Si(001)-(2×1):H surface with SB steps of the rebonded type, bare only at the reaction site, reaction CH3* + H* → CH4(g) (recombinative desorption) at the two atoms of the upper terrace's last dimer (Ge-CH3 and Ge-H), 4.73 nm² slab cell; HSE06-D3(BJ)//r2SCAN+rVV10 with a ωB97M-V cluster correction (remark: r2SCAN+rVV10 missed its lab check on barriers); forward activation energy 2.70 eV; ΔE‡_rev (adsorbed products) 1.67 eV
H-passivated Si(110), reaction GeH3SiH3(g) + H* → SiH3* + GeH4(g) (exchange with a surface group; the molecule's Si atom gives one of its own H atoms to the leaving group, and takes the surface's) at a surface Si atom, periodic cell with a 1.25 nm² cross section; RPBE//r2SCAN+rVV10 (remark: not checked against measurements); E(TS) − E(adsorbed reactants) 1.80 eV; E_TS relative to the separated reactants 1.94 eV; ΔE‡_rev (adsorbed products → TS) 1.66 eV; overall E_a (max. rise from any state to a later state, incl. desorption) 1.94 eV
a-SiO2 with free OH at 1.4 per nm², ligand transfer O* + SF4 → O-SF3* + F*, which hands F to a top Si atom (originally bonded to 4 O), lateral cell area of 1.45 nm²; r2SCAN+rVV10 (remark: not checked against measurements; one patch of a glass that a learned potential made; the site is in a strained three-membered ring; the surface is metastable, as it has a lower form); forward activation barrier starting from the adsorbed reactant 0.52 eV; TS energy relative to separated reactants -0.02 eV; overall barrier height, max(E_j − E_i) for state j after state i 0.52 eV
chlorinated monoclinic HfO2(-111), with 9.2 Cl per nm², ligand transfer Cl* + Hacac → acac* + HCl, which hands acac to a top Hf atom (originally bonded to 4 O and 3 Cl), 1.31 nm² cell; rev-vdW-DF2//r2SCAN+rVV10 (remark: r2SCAN+rVV10 missed its lab check on barriers; a higher saddle may lie on the way; a lower path may exist; includes the strain of a crowded layer); forward activation barrier starting from the adsorbed reactant 1.26 eV; TS energy relative to separated reactants 0.79 eV; overall activation barrier including product desorption (maximum energy increase from any state to a subsequent one) 1.26 eV
amorphous Al2O3, reaction Al-O + H2 → Al-H + H-O of one molecule with one Al-O bond, at one 1.83 Å bond picked as typical, with the attacked Al bonded to 5 O, and the leaving O to 3 Al at angles of 98° and 107° to the bond; rev-vdW-DF2 on r2SCAN+rVV10 geometries (remark: barely checked against measurements; a learned potential made the glass; probably about 0.2 eV too low, to judge by coupled cluster on molecules; the search is unsure in glasses with a metal; includes the molecule's move from another atom, where it may react more easily); transition-state energy above the molecule's lowest state beside the bond 1.44 eV
a-TiO2 (4.1 OH/nm²), reaction Hf(OtBu)4 → Hf(OtBu)3* + OtBu* (Hf(OtBu)4 = tetrakis(tert-butoxo)hafnium), lateral cell area: 1.46 nm²; rev-vdW-DF2//r2SCAN+rVV10 (remark: r2SCAN+rVV10 missed its lab check on barriers; crowded by its periodic images; one patch of a glass that a learned potential made); E_TS − E_IS, with the adsorbed state as initial state (IS) 0.35 eV; TS energy relative to separated reactants -1.66 eV
clean (100) surface of TiN, reaction Hf(NEtMe)4 → Hf(NEtMe)3* + NEtMe* (Hf(NEtMe)4 = tetrakis(ethylmethylamido)hafnium), lateral cell area: 1.16 nm²; rev-vdW-DF2//r2SCAN+rVV10 (remark: r2SCAN+rVV10 missed its lab check on barriers; crowded by its periodic images); E_TS − E_IS, with the adsorbed state as initial state (IS) 1.38 eV; TS energy relative to separated reactants -0.95 eV
otherwise H-covered 4H-SiC(11-20), reaction H2(g) + Cl* → H* + HCl(g) (exchange with a surface group; the two bonds swap partners) at a surface Si atom, H bonded to a neighbouring C, A = 1.07 nm² per cell; HSE06-D3(BJ)//r2SCAN+rVV10 (remark: not checked against measurements); surface reaction barrier from the adsorbed reactant, E_act 2.28 eV; transition state energy with respect to the isolated reactants 2.20 eV; ΔE‡_rev (adsorbed products) 1.43 eV
amorphous Si3N4 with 4.3 NH2 and 4.3 NH per nm², reaction hexyne → C6H10* (in which the surface's Si-N bond parts; hexyne = 3-hexyne), 1.16 nm² cell; ωB97M-V//r2SCAN+rVV10 (remark: r2SCAN+rVV10 missed its lab check on barriers; its edge-sharing tetrahedra may be unusually reactive; one patch of a glass that a learned potential made; the adsorbed and transition states count from slightly different forms of the surface; the reference surface relaxed to a lower form; the slab has a lower form; the surface rearranged as it relaxed); E_TS − E_IS, with the adsorbed state as initial state (IS) 2.19 eV
AlN(0001) with 75% of the surface Al atoms bearing NH2 and 25% bearing NH3, reaction N-H* + MoOF4 → N-MoOF3* + HF, lateral cell area: 1.00 nm²; rev-vdW-DF2//r2SCAN+rVV10 (remark: r2SCAN+rVV10 missed its lab check on barriers; an unconfirmed saddle; includes a surface proton's move; other bonds change too; the polar slab has an unscreened field; the saddle may be that of another motion); E_TS − E_IS, with the adsorbed state as initial state (IS) 0.62 eV